DFT results

rev-vdW-DF2//r2SCAN+rVV10 predicts that the reaction SnCl4(g) + H* → SnCl3* + HCl(g) (exchange with a surface group; the two bonds swap partners) at a surface Si atom on H-covered Si(111) (1.15 nm² cell) (remark: not checked against measurements) has an E(pre-reaction complex) − E(surface) − E(gas-phase reactant) of -0.36 eV.